Computed values

## TiRuO4 [Cmmm], (010) surface, 6.7 Å film
DFT-PBE results
WF: 5.77 eV

## intermetallic Fe2CoPd [P4/mmm, No. 123], (110) facet, thickness t = 5.7 Å
DFT-PBEsol results
WF: 4.87 eV

## MgSiN2 [R-3m], (10-10) surface, 5.7 Å film
DFT-PBEsol results
WF: 5.08 eV

## CNNbTa [Pmm2, No. 25], (010) facet, thickness t = 11.0 Å
DFT-PBEsol results
WF: 3.56 eV

## intermetallic Fe2Ni [I4/mmm, No. 139], (110) facet, thickness t = 5.2 Å
DFT-PBEsol results
WF: 4.61 eV

## NbSbSe4 [P2/m, No. 10], 2D form, layer number N = 1
PBE+D3(BJ) results
WF: 5.28 eV

## Ni3Fe [Pmmn], (100) surface, 4.0 Å film
DFT-PBEsol results
WF: 5.07 eV

## tantalum niobium molybdenum carbide (Ta2Nb2Mo2C3) [C2/m, No. 12], (001) facet, thickness t = 7.0 Å
DFT-PBE results
WF: 4.69 eV